Simulation summary

crystal, symmetry, system, method, remark, result
Ga8P5Sb3, R3, "neutral phosphorus self-interstitial (P(i)), 32-atom cell", r²SCAN+SOC, -, calculated gap between filled and empty levels 0.000 eV
Cd6ZnTe7, R3m, "neutral vacant cadmium site (Va(Cd)) (site 5 of 6), 42-atom cell, from the pure elements", mBEEF, doubtful: it includes the strain energy of another functional's geometry, formation energy 2.7 eV
YScSn(0 0 1) surface, P4/nmm, 8.1 Å film, BEEF-vdW, doubtful: it includes the strain energy of another functional's geometry, surface energy 0.7 J/m²
NaCrSe2, P-3m1, "substitutional cobalt on the chromium site (Co(Cr)), 1 in 9", PBEsol+SOC, -, "net spin moment of the cell 24 μB; largest spin moment on one atom 2.987 μB; largest orbital moment on one atom, in size 0.022 μB"
TaSn2(0 1 0) surface, Fddd, 7.3 Å film, PBEsol, -, density of states within about 0.2 eV of the Fermi level 0.681 states/eV per atom
Ba3Ta2CrO9, P-3m1, -, PBEsol, -, magnetic moment 0.1 μB per atom
SrCu, Pnma, "neutral vacant copper site (Va(Cu)) (site 1 of 2), 32-atom cell, Cu-rich", HSE06, doubtful: it includes the strain energy of another functional's geometry, formation energy 0.3 eV
Rb2PdO2(0 1 0) surface, Cmc21, 22.3 Å film, r2SCAN, -, electron affinity 1.3 eV